Computed values

Q: What does hybrid DFT (HSE06) give for CsRb2IrO4 [I-4m2]?
A: The magnetic moment is 0.25 μB per atom.

Task: estimate the hybrid DFT (HSE06) result for orthorhombic InSc2YN4 [Pmmm].
Answer: calculated min. direct gap 1.813 eV

Q: What does DFT (LDA) give for orthorhombic Se [C2221] (-1% uniaxial strain along [010]) (remark: doubtful: it relaxed to a cell whose proportions differ from the given one's by over 8%)?
A: The average electron effective mass is 0.87 m₀.

Q: What does WC give for tetragonal Au6TaSb [P4/mmm] (remark: doubtful: it includes the strain energy of another functional's geometry)?
A: The formation enthalpy is 0.09 eV/atom.

Q: What does SevenNet-l3i5 (machine-learned potential) give for rhombohedral Zn2HgSn2Se5 [R3m]?
A: The V/N is 29.9 Å³/atom.

Task: estimate the DFT (PBEsol) result for tetragonal Zn5NiTi2 [I4/mmm] (-0.5% biaxial strain in the (110) plane).
Answer: D(E) averaged from about 0.2 eV below to about 0.2 eV above EF 0.681 states/eV per atom, E(ε) − E(0) 0.235 meV/atom and direction-averaged in-plane stress σip (positive for tension) -0.581 GPa

Task: estimate the DFT (LDA) result for monoclinic FeNa2GeS4 [C2] (spins up-up-down).
Answer: magnetic moment 0.16 μB per atom

Q: What does r2SCAN+rVV10 give for trigonal MnNaKCl6 [P312]?
A: The magnetic moment is 0.33 μB per atom.

Q: What does DFT (PBEsol) give for orthorhombic Co2RuGeSi2 [Amm2] (+2% uniaxial strain along [001])?
A: The unit cell dimension a is 2.839 angstrom, the b is 4.008 angstrom, the unit-cell edge length c is 12.37 angstrom, the ρ is 8.207 g/cm3, the mean nearest-neighbour distance is 2.448 angstrom and the d_min(Si–first shell) is 2.427 angstrom.

Q: What does N12 give for KInI3 [R-3]?
A: The V/N is 45.1 Å³/atom.

Q: What does HSE06+D3(BJ) give for triclinic C12H12N2Te2 [P-1] (-1.5% uniaxial strain along [001])?
A: The calculated energy gap is 2.15 eV.

Q: What does BLYP give for orthorhombic W2Si3Ge [Amm2] (+1.2% uniaxial strain along [100])?
A: The D(E) averaged from about 0.2 eV below to about 0.2 eV above EF is 0.105 states/eV per atom.

Q: What does DFT (r2SCAN) give for tetragonal HfAc2N2O2 [I4/mmm]?
A: The formation enthalpy is -2.67 eV/atom.

Q: What does DFT (r2SCAN) give for rhombohedral CuCaF6 [R-3]?
A: The spin polarization P close to the Fermi level is 100 % and the maximum spin magnetic moment on a single atom is 0.629 μB.

Q: What does DFT (LDA) give for orthorhombic Sn5STe4 [Imm2] (remark: doubtful: it includes the strain energy of another functional's geometry)?
A: The formation enthalpy is -0.33 eV/atom.

Task: estimate the DFT (r2SCAN) result for hexagonal GaNiHf [P-62m].
Answer: D(E) averaged from about 0.2 eV below to about 0.2 eV above EF 0.281 states/eV per atom